[r2SCAN+rVV10 (on a learned potential's structures, which DFT didn't relax again where its forces were small, with any size correction from that potential's own relaxations)] indium monochloride (space group P4/nmm), ion: Cl, by: vacancy, directions: 3: 3D Cl vacancy migration barrier = 0.23 eV